Calculated properties

1. ordered Cs₀.₅K₀.₅BiO₃ (No. 225): MACE-MPA-0 (machine-learned potential) (remark: doubtful: the cell and its end members may not have kept one structure) energy of mixing from CsBiO3 and KBiO3 in the Pm-3m structure 8.300 meV/atom